{"compound": "uncovered W(110) substrate", "system": "one impact of a neutral 25 eV F atom, θ_i = 0° from the normal, aim point 0.1 Å off the topmost W, impact parameter b = 0.10 Å (top W) and 1.48 Å (W, 2.1 Å deep), T_slab = 0 K, depth = 0 at the topmost host atom, positive downward", "method": "r²SCAN molecular dynamics", "remark": "the pseudopotentials make the closest collision's repulsion too high; one trajectory, not a mean", "kinetic energy of the projectile (at 23.2 fs) [eV]": 20.22}
{"compound": "(0001) plane of graphite", "system": "one impact of a neutral 14 eV Ar atom, target at 0 K, bombarded at 60° to the normal, line of incidence 1.42 and 1.17 Å from two C atoms in the top surface plane, depth zero at the highest host atom, negative on the vacuum side", "method": "r²SCAN molecular dynamics", "remark": "one trajectory, not a mean", "kinetic energy of the projectile (at 1.3 fs) [eV]": 14.03, "kinetic energy of the projectile (at 9.2 fs) [eV]": 13.99, "kinetic energy of the projectile (at 17.1 fs) [eV]": 13.79, "kinetic energy of the projectile (at 25.1 fs) [eV]": 13.29, "kinetic energy of the projectile (at 33.3 fs) [eV]": 12.40, "kinetic energy of the projectile (at 42 fs) [eV]": 10.82}
{"compound": "uncovered Cu(111) substrate", "system": "one impact of a neutral 50 eV Ar atom, normal incidence, aimed 0.1 Å from the center of the widest gap in the top layer, impact parameters 1.36 and 1.47 Å to two top-layer Cu atoms, slab temperature 0 K, depth measured from the topmost host atom (negative above it)", "method": "r²SCAN molecular dynamics", "remark": "one trajectory, not a mean", "kinetic energy of the projectile (at 0.8 fs) [eV]": 50.03, "kinetic energy of the projectile (at 5 fs) [eV]": 49.93, "kinetic energy of the projectile (at 9.2 fs) [eV]": 49.55, "kinetic energy of the projectile (at 13.4 fs) [eV]": 47.96, "kinetic energy of the projectile (at 17.8 fs) [eV]": 42.09, "kinetic energy of the projectile (at 21.6 fs) [eV]": 30.05}
{"compound": "uncovered Pt(111) substrate", "system": "one impact of a neutral 6.8 eV Xe atom, target at 0 K, bombarded at 30° to the normal, line of incidence 1.73 and 1.21 Å from two Pt atoms in the top surface plane, depth zero at the highest host atom, negative on the vacuum side", "method": "r²SCAN molecular dynamics", "remark": "one trajectory, not a mean", "kinetic energy of the projectile (at 119.4 fs) [eV]": 1.48, "kinetic energy of the projectile (at 161.4 fs) [eV]": 2.35, "kinetic energy of the projectile (at 197.4 fs) [eV]": 2.60, "kinetic energy of the projectile (at 233.4 fs) [eV]": 2.63, "kinetic energy of the projectile (at 305.4 fs) [eV]": 2.54, "kinetic energy of the projectile (at 341.4 fs) [eV]": 2.50}
{"compound": "HfO2(-111) (monoclinic, fluorinated, 18.3 F/nm²)", "system": "one impact of a neutral 5 eV H atom, incident along the normal, aimed at a point 0.1 Å from the highest Hf atom, on a line that passes 0.54 Å from F 1.8 Å above the top and 0.10 Å from Hf at the top, slab at 0 K, depths below the host's highest atom, negative above it", "method": "r²SCAN molecular dynamics", "remark": "the total energy wasn't well conserved; one trajectory, not a mean", "kinetic energy of the projectile (at 0.3 fs) [eV]": 5.01, "kinetic energy of the projectile (at 2.3 fs) [eV]": 4.97, "kinetic energy of the projectile (at 4.4 fs) [eV]": 4.62, "kinetic energy of the projectile (at 6.6 fs) [eV]": 3.69, "kinetic energy of the projectile (at 8.4 fs) [eV]": 2.24, "kinetic energy of the projectile (at 9.3 fs) [eV]": 2.69}
{"compound": "Si(100)-(2×1), with one Cl on each dimer atom", "system": "one impact of a neutral 25 eV Ar atom, incident along the normal, on a line that passes 1.91 Å from Si 1.2 Å below the top and 0.14 Å from Si 2.5 Å below the top, slab at 0 K, depths below the host's highest atom, negative above it", "method": "r²SCAN molecular dynamics", "remark": "one trajectory, not a mean", "kinetic energy of the projectile (at 557.2 fs) [eV]": 0.08}
{"compound": "rearranged form of amorphous SiO2 with F", "system": "one impact of a neutral 50 eV Ar atom, incident along the normal, aimed at a point 0.1 Å from the middle of the widest gap between the top atoms, on a line that passes 1.84 Å from F 0.5 Å below the top and 1.56 Å from O 1.2 Å below the top, slab at 0 K, depths below the host's highest atom, negative above it", "method": "r²SCAN molecular dynamics", "remark": "one trajectory, not a mean; a learned potential made the glass", "kinetic energy of the projectile (at 0.8 fs) [eV]": 50.02, "kinetic energy of the projectile (at 5 fs) [eV]": 49.92, "kinetic energy of the projectile (at 9.2 fs) [eV]": 49.15, "kinetic energy of the projectile (at 13.5 fs) [eV]": 46.30, "kinetic energy of the projectile (at 17.9 fs) [eV]": 41.73, "kinetic energy of the projectile (at 22.5 fs) [eV]": 40.25}
{"compound": "a-Si3N4 with F and NH after structural rearrangement", "system": "one impact of a neutral 50 eV Ar atom, incident along the normal, on a line that passes 1.77 Å from H 0.7 Å above the top and 1.30 Å from N at the top, slab at 0 K, depths below the host's highest atom, negative above it", "method": "r²SCAN molecular dynamics", "remark": "the total energy wasn't well conserved; one trajectory, not a mean; a learned potential made the glass", "kinetic energy of the projectile (at 25 fs) [eV]": 14.58, "kinetic energy of the projectile (at 33.1 fs) [eV]": 6.35, "kinetic energy of the projectile (at 58.3 fs) [eV]": 3.13, "kinetic energy of the projectile (at 100.8 fs) [eV]": 1.58, "kinetic energy of the projectile (at 157.3 fs) [eV]": 2.76, "kinetic energy of the projectile (at 190.2 fs) [eV]": 2.85}